cubic CuPd$_2$As (#225), Ni$_\text{Cu}$ defect, 1 in every 8 substituted by DFT (r2SCAN) → a 6.120 Å, mean distance between the dopant and its 8 nearest neighbours 2.641 Å, volume change per atom -0.262 %
beta-MgMoO4 (C2/m), Bi substituting for Mo (site 1 of 2), 1 in 4 by hybrid DFT (HSE06) → a 10.44 Å, b-axis lattice constant 9.322 Å, c-axis lattice parameter 7.144 Å, mean distance between the dopant and its 4 nearest neighbours 1.972 Å, volume change per atom 2.782 %
orthorhombic Pd$_2$Nb (#71), Cd$_\text{Pd}$ defect, 1 in every 18 substituted by DFT-PBEsol → a 2.807 Å, b-axis lattice constant 3.936 Å, c-axis lattice parameter 8.365 Å, mean distance between the dopant and its 12 nearest neighbours 2.824 Å, volume change per atom 1.005 %
orthorhombic Al$_3$ZnSc$_2$ (#25), Li$_\text{Zn}$ defect, 12.5% Li doping by DFT (r2SCAN) → a 3.193 Å, b-axis lattice constant 4.424 Å, c-axis lattice parameter 7.649 Å, mean distance between the dopant and its 3 nearest neighbours 2.528 Å, volume change per atom 0.382 %